DFT results

When an O atom (bonded to 1 In and 2 Ga; 2.63 Å from the defect) at an O vacancy (charge 0; the missing O was bonded to 1 In, 2 Ga and 1 Zn; nearest metals Ga at 1.6 Å, In at 2.1 Å, Ga at 2.2 Å, Zn at 2.5 Å and Ga at 2.9 Å) in InGaZnO$_4$ in a low-density amorphous state at 4.75 g/cm³ is calculated with LAK on r2SCAN geometries (remark: such values missed their lab check; a learned potential made the glass), the electric quadrupole coupling constant C_Q of the O-17 nucleus is 4.90 MHz.